triclinic cesium lithium cadmium oxide CsLiCdO2 in No. 2
functional: SevenNet-l3i5 (machine-learned potential)
bulk modulus B0: 39 GPa

Ru5Ni3Ir3Co in Imm2
functional: PET-OMat-S (machine-learned potential)
bulk modulus B0: 258 GPa

orthorhombic intermetallic ZrNiPt7 in No. 42
functional: SevenNet-0 (machine-learned potential)
bulk modulus B0: 218 GPa

tetragonal intermetallic ScZrRuAg in No. 99
functional: PET-OMat-S (machine-learned potential)
bulk modulus B0: 104 GPa

trigonal intermetallic FeCoNi3 in No. 156
functional: PET-OMat-S (machine-learned potential)
bulk modulus B0: 160 GPa

rhombohedral intermetallic Ta8CoNi3Al12 in No. 166
functional: EAM (force field)
remark: doubtful: it relaxed to a cell whose proportions differ from the given one's by over 8%
bulk modulus B0: 124 GPa

tetragonal ordered Cd0.25Hg0.25Zn0.5S in No. 82
functional: PET-OMAD-S (machine-learned potential)
bulk modulus B0: 67 GPa

trigonal iron cobalt germanide Fe2Co3Ge in No. 164
functional: PBEsol
bulk modulus B0: 207 GPa

rhombohedral Cu3NiTeSe3 in No. 160
functional: r2SCAN
bulk modulus B0: 31 GPa

MoWFe6Si4 in I4/mmm
functional: SevenNet-l3i5 (machine-learned potential)
bulk modulus B0: 210 GPa

tetragonal intermetallic Ti3FeCoIr in No. 139
functional: PET-OMat-S (machine-learned potential)
bulk modulus B0: 178 GPa

La3ScZn4 in P4/mmm
functional: PET-MAD-S 1.6 (machine-learned potential)
bulk modulus B0: 50 GPa

tetragonal intermetallic Sr2Cu in No. 139
functional: PET-OMAD-S (machine-learned potential)
bulk modulus B0: 21 GPa

tetragonal hafnium iron germanide HfFe4Ge6 in No. 121
functional: PET-OMat-S (machine-learned potential)
bulk modulus B0: 149 GPa

orthorhombic intermetallic Ta3V2Mo3 in No. 71
functional: PBEsol
bulk modulus B0: 231 GPa

rhombohedral intermetallic Ta3V3RhNi in No. 146
functional: HSE06
bulk modulus B0: 225 GPa

triclinic ordered SiTe1.5S0.5 in No. 1
functional: r²SCAN+D3(BJ)
bulk modulus B0: 13 GPa

hexagonal Ti4InGeN2 in No. 187
functional: PET-OMAD-S (machine-learned potential)
bulk modulus B0: 149 GPa

hexagonal intermetallic La3CoAl3Sn2 in No. 189
functional: MACE-MPA-0 (machine-learned potential)
bulk modulus B0: 59 GPa

orthorhombic TiNb2Ni3Cu3Al3 in No. 44
functional: PBEsol
bulk modulus B0: 178 GPa

hexagonal magnesium copper arsenide MgCuAs in No. 186
functional: PET-OMat-S (machine-learned potential)
bulk modulus B0: 84 GPa

cubic vanadium aluminum selenide V4AlSe8 in No. 216
functional: PBEsol
bulk modulus B0: 74 GPa

tetragonal strontium nickel phosphide SrNi2P2 in No. 139
functional: PBEsol
bulk modulus B0: 65 GPa

Cs2CaZn2Se2S2 in C2/m
functional: PBEsol
bulk modulus B0: 28 GPa

GaAlS3 in R3c
functional: LDA
bulk modulus B0: 104 GPa

Ge-III
functional: GFN1-xTB (tight binding)
bulk modulus B0: 59 GPa
measured: bulk modulus 76 GPa (Ge-III, st12, pressure derivative fixed at 5, compression)

orthorhombic intermetallic Hf5VAg4 in No. 65
functional: MACE-MPA-0 (machine-learned potential)
bulk modulus B0: 108 GPa

tetragonal cesium lithium cadmium telluride CsLiCdTe2 in No. 119
functional: PET-OMat-S (machine-learned potential)
bulk modulus B0: 17 GPa

orthorhombic ordered ZnS0.2Te0.8 in No. 44
functional: Stillinger-Weber (force field)
bulk modulus B0: 69 GPa

triclinic Cu4CoSnSiS7 in No. 1
functional: PBEsol
remark: not the ground state
bulk modulus B0: 87 GPa

monoclinic ordered Sc0.2In0.4Ga0.4N in No. 8
functional: HSE06
bulk modulus B0: 162 GPa

Hg2ZnCd3S2Se4 in P1
functional: r2SCAN
bulk modulus B0: 56 GPa